Compound & Case & Method & Remark & Result \\
\hline
CH3C(O)NC/Co(0001) adsorption system & - & RPBE//rev-vdW-DF2 & the same calculation in rev-vdW-DF2 missed its lab check & formation energy ΔEf with respect to gaseous CH4, NH3, H2O and H2 4.93 eV \\
substitutional Cl on the O site in amorphous In-Zn-O (In:Zn = 1:1) & mean over sites, EF = E_CBM, vs. ½Cl2 and ½O2 & HSE06 & a learned potential made the glass; not checked against measurements; some sites trap no further electrons & charged-state formation energy (q = +1) 1.23 eV \\
NH2 adsorbed on Mo(110) precovered with 1.7 (Cp) per nm² & 1.75 nm² cell & RPBE//rev-vdW-DF2 & the same calculation in rev-vdW-DF2 missed its lab check on clean surfaces & energy of formation from NH3(g) and H2(g) -0.57 eV \\
amorphous indium gallium zinc oxide (In:Ga:Zn = 2:1:2 in atomic ratio) with interstitial oxygen & site hosting a peroxide anion at net defect charge 0, cation–O distances 1.95 Å (Zn) and 2.14 Å (In) for one atom, 2.17 and 2.34 Å (both In) for the other, electron chemical potential at the CBM, ½O2 reference state & HSE06 & a learned potential made the glass; not checked against measurements, and a related check on crystals missed; one site in one model & charged-state formation energy (q = 0) 0.91 eV; charged-state formation energy (q = -2) -0.23 eV \\
SiFI2 adsorbed on the Si-terminated (112) surface of tetragonal WSi2 & - & rev-vdW-DF2 & this method missed its lab check; the surface itself rearranges; some starts fell apart, so it may be short-lived & formation energy ΔEf with respect to gaseous HF, SiH4, HI and H2 -3.99 eV \\
CH2CH2OH adsorbed on the Rh(111) surface precovered with 6.0 × 10^14 Cl atoms/cm² & A = 1.01 nm² & r²SCAN+rVV10//rev-vdW-DF2 & the same calculation in rev-vdW-DF2 missed its lab check on clean surfaces; the slab's lower magnetic state isn't used & reaction energy to form it from the gases CH4, H2O and H2 1.52 eV; change in adsorbate binding energy from the clean surface (positive = weakened, negative = strengthened) 0.14 eV \\
O interstitial in amorphous In-Zn-O (In:Zn = 1:5) & at a site where it rests at charge 0 as a peroxide ion, with O bonded to In at 2.16 Å, In at 2.21 Å, and O bonded to Zn at 1.97 Å, Zn at 2.00 Å, Fermi level at the conduction band minimum, against ½O2 & HSE06 (relaxed in HSE06) & a learned potential made the glass; not checked against measurements, and a related check on crystals missed; one site in one model & charged-state formation energy (q = 0) 0.66 eV; charged-state formation energy (q = -2) -0.93 eV \\
missing oxygen atom in amorphous In-Ga-Zn oxide with In, Ga and Zn in the atomic ratio 2:1:3 & mean over sites, Fermi level at the conduction band minimum, against ½O2 & HSE06 & a learned potential made the glass; not checked against measurements; some of its traps are shallow in r2SCAN, and may ionise in a larger cell & charged-state formation energy (q = 0) 3.41 eV \\